DFT results

PET-MAD-S 1.6 (machine-learned potential) run on L10 TiGa in P4/mmm, +1.2% biaxial strain in the (001) plane finished: V/N = 15.7 Å^3/atom
PET-OMAD-S (machine-learned potential) run on SrHg₂PAs in P4mm, no. 99 finished: V/N = 27.4 Å^3/atom